Calculated properties

r2SCAN run on tetragonal Cs2YbCl4 (I4/mmm), (100)-oriented surface, 5.3-Å-thick slab finished: surface energy = 0.19 J/m2